DFT results

r²SCAN+rVV10 gives the reaction Ge-Ge + HCl → Ge-Cl + H-Ge of one molecule with one Ge-Ge bond in amorphous GeSe (at one 2.58 Å bond picked for a low transition state, with the attacked Ge bonded to 3 Se and 1 Ge, and the leaving Ge to 1 Se and 2 Ge at angles of 93° and 97° to the bond, in the product) (remark: a learned potential made the glass; the attacked bond doesn't fully break) a QTAIM charge of the attacked Ge center of 0.89 e, a leaving Ge Bader charge of 0.63 e, a partial charge (Bader) on the molecule's Cl of -0.62 e and a transferred-H Bader charge of -0.26 e.

r²SCAN+rVV10 predicts that the reaction Ge-Se + HBr → Ge-Br + H-Se of one molecule with one Ge-Se bond in a-GeSe2 (transition state for one 2.5 Å Ge–Se bond chosen for a low TS energy, attacked Ge bonded to 3 Se, leaving Se bonded to 2 Ge with a bond angle of 93°) (remark: a learned potential made the glass) has a QTAIM charge of the attacked Ge center of 0.74 e, a leaving Se Bader charge of -0.47 e, a partial charge (Bader) on the molecule's Br of -0.45 e and a transferred-H Bader charge of 0.20 e.